DFT results

* GaSrGe (P3m1, #156): r²SCAN formation energy -0.62 eV per atom
* TcMg<sub>2</sub>NaN<sub>4</sub> (Pmn2<sub>1</sub>, #31): r²SCAN formation energy -0.64 eV per atom
* Sn<sub>3</sub>AgLa<sub>2</sub> (Fmmm, #69): r²SCAN formation energy -0.68 eV per atom
* Ga<sub>2</sub>In<sub>4</sub>La<sub>3</sub> (C2/m, #12): r²SCAN formation energy -0.68 eV per atom
* Rh<sub>4</sub>Mg<sub>3</sub>Ge (R-3m, #166): r²SCAN formation energy -0.63 eV per atom
* Ag<sub>2</sub>LiGe (Fm-3m, #225): r²SCAN formation energy -0.11 eV per atom
* Mg<sub>2</sub>TlCs<sub>3</sub>Cl<sub>9</sub> (P-3m1, #164): r2SCAN+rVV10 formation energy -2.06 eV per atom
* Sr2Ir12Si7 (P-3): r²SCAN formation energy -0.73 eV per atom